Q: What does DFT (r2SCAN) give for Sm3AgSiS7 (space group P63)?
A: The square of the largest thickness-shear coupling factor k is 3.9 %, the highest transverse thin-film piezoelectric coefficient e31,f is 0.69 C/m² and the maximum harvesting FOM (e31,f)²/(ε_0ε_r) is 3.3 GPa.

Q: What does DFT (r2SCAN) give for BaGe4O9 (space group P321)?
A: The square of the largest thickness-shear coupling factor k is 0.3 %, the highest transverse thin-film piezoelectric coefficient e31,f is 0.17 C/m² and the maximum harvesting FOM (e31,f)²/(ε_0ε_r) is 0.33 GPa.

Task: estimate the DFT (r2SCAN) result for Mg2HgS3 (space group Fdd2, #43).
Answer: square of the largest thickness-shear coupling factor k 5.7 %, highest transverse thin-film piezoelectric coefficient e31,f 0.39 C/m² and maximum harvesting FOM (e31,f)²/(ε_0ε_r) 1.8 GPa

Q: What does DFT (r2SCAN) give for MgZnO2 (space group Pna21)?
A: The square of the largest thickness-shear coupling factor k is 20.9 %, the highest transverse thin-film piezoelectric coefficient e31,f is 1.44 C/m² and the maximum harvesting FOM (e31,f)²/(ε_0ε_r) is 26.2 GPa.

Q: What does r²SCAN+rVV10 and r²SCAN give for Sm3Au3Sb4 (space group I-43d)?
A: The square of the largest thickness-shear coupling factor k is 3.8 %, the highest transverse thin-film piezoelectric coefficient e31,f is 0.76 C/m² and the maximum harvesting FOM (e31,f)²/(ε_0ε_r) is 2.2 GPa.

Task: estimate the DFT (r2SCAN) result for SrGe3S4 (space group Pm, #6).
Answer: square of the largest thickness-shear coupling factor k 2.5 %, highest transverse thin-film piezoelectric coefficient e31,f 0.96 C/m² and maximum harvesting FOM (e31,f)²/(ε_0ε_r) 3.8 GPa

Q: What does r²SCAN+rVV10 and r²SCAN give for ordered Sn0.5Ge0.5Te (space group R3m, #160)?
A: The square of the largest thickness-shear coupling factor k is 22.5 %, the highest transverse thin-film piezoelectric coefficient e31,f is 1.19 C/m² and the maximum harvesting FOM (e31,f)²/(ε_0ε_r) is 5.1 GPa.

Task: estimate the r²SCAN+rVV10 and r²SCAN result for Bi3GaS6 (space group Cmc21).
Answer: square of the largest thickness-shear coupling factor k 13.1 %, highest transverse thin-film piezoelectric coefficient e31,f 2.05 C/m² and maximum harvesting FOM (e31,f)²/(ε_0ε_r) 6.3 GPa

Task: estimate the DFT (r2SCAN) result for KMgBO3 (space group P2_13, #198).
Answer: square of the largest thickness-shear coupling factor k 0.5 %, highest transverse thin-film piezoelectric coefficient e31,f 0.10 C/m² and maximum harvesting FOM (e31,f)²/(ε_0ε_r) 0.18 GPa

Q: What does DFT (r2SCAN) give for chalcopyrite ZnSnN2 (space group I-42d)?
A: The square of the largest thickness-shear coupling factor k is 2.0 %, the highest transverse thin-film piezoelectric coefficient e31,f is 0.53 C/m² and the maximum harvesting FOM (e31,f)²/(ε_0ε_r) is 2.3 GPa.

Q: What does r²SCAN and HSE06 give for LiO3 (space group Imm2)?
A: The square of the largest thickness-shear coupling factor k is 4.8 %, the highest transverse thin-film piezoelectric coefficient e31,f is 0.33 C/m² and the maximum harvesting FOM (e31,f)²/(ε_0ε_r) is 1.5 GPa.

Task: estimate the DFT (r2SCAN) result for SrSi6N8 (space group Imm2, #44).
Answer: square of the largest thickness-shear coupling factor k 2.3 %, highest transverse thin-film piezoelectric coefficient e31,f 0.91 C/m² and maximum harvesting FOM (e31,f)²/(ε_0ε_r) 7.3 GPa